DFT results

Formula & Symmetry & Case & Method & Remark & Result \\
\hline
Be$_5$Cu & F-43m & - & MACE-MPA-0 (machine-learned potential) & - & volume 8 Å³ per atom \\
Cd$_2$SeTe & I-42d & - & DFT-LDA & doubtful: it includes the strain energy of another functional's geometry & formation energy -0.4 eV per atom \\
AgCu2Ga & P-6m2 & - & r²SCAN & - & volume 14 Å³ per atom \\
V$_2$SbS & R3m & - & r²SCAN & - & density 6.533 g/cm³; mean distance to the nearest neighbour 2.420 Å; lattice constant a 3.431 Å; lattice constant c 19.13 Å; mean distance from the V site to its 3 nearest neighbours 2.285 Å \\
LaZn$_2$Al$_2$ & P4/mmm & - & GGA-PBEsol & - & formation energy -0.4 eV per atom \\
ScIrZn$_2$ & I4/mmm & - & r²SCAN & - & resistivity times mean free path, ρλ (in the basal plane) 11.04 10⁻¹⁶ Ω m²; resistivity times mean free path, ρλ (along c) 17.64 10⁻¹⁶ Ω m² \\
GdLiO2 & R-3m & - & GGA-PBEsol & without LO-TO splitting & highest zone-center phonon frequency 777 cm⁻¹ \\
MgZnS2 & R-3m & - & r²SCAN & - & volume 23 Å³ per atom \\
MgLu$_2$IrO$_6$ & R-3 & - & HSE & doubtful & calculated band gap 1.5 eV \\
Zn$_4$S$_2$SeTe & Amm2 & - & PBEsol+D3(BJ) & - & hole mass (harmonic mean over directions) 0.284 m_e; shear modulus (Hill average) 25.65 GPa; Young's modulus (Hill average) 69.39 GPa; Poisson's ratio (Hill average) 0.353; longitudinal speed of sound in a polycrystal 4.668 km/s \\
YScAl2N4 & P2/m & +3.6% biaxial strain in the (001) plane & r²SCAN & - & longest distance from N to its first shell of neighbours 2.362 Å; strain normal to the (001) plane -1.411 % \\
KMg$_4$Sb$_3$ & R-3m & +1% (0001) biaxial strain & evGW0@r2SCAN & - & calculated band gap 1.5 eV \\
CsBiS$_2$ & R3m & - & r²SCAN & - & lattice constant a 4.172 Å; lattice constant c 24.48 Å; density 5.480 g/cm³; mean distance to the nearest neighbour 3.015 Å; mean distance from S to its 3 nearest neighbours 2.865 Å \\
Pb6HfO8 & Fm-3m & - & GGA-PBEsol & - & longitudinal speed of sound in a polycrystal 3.991 km/s; transverse speed of sound in a polycrystal 2.133 km/s; elastic Debye temperature 272.1 K \\
D019 Sc$_3$In & - & - & HSE & - & lowest optical phonon at the zone centre (negative if imaginary) 94.66 cm⁻¹ \\
Cd3Zn2SSe4 & R3m & - & HISS & - & calculated smallest direct gap 2.091 eV; hole mass (harmonic mean over directions) 0.401 m_e \\